DFT results

With r2SCAN on r2SCAN+rVV10 geometries, we obtain for a surface Hf atom (bonded to 6 O, and to F of the adsorbate; 3.3 Å below the adsorbate-free surface's top heavy atom) beside intact adsorbed CHF3 on amorphous HfO2 with 6.7 OH per nm² (coverage 0.84 per nm²) (remark: one small patch, and a learned potential made the glass) a Bader charge of Hf (ground state) of 2.61 e and a Bader charge of Hf (with the core hole, counting its charge) of 2.76 e.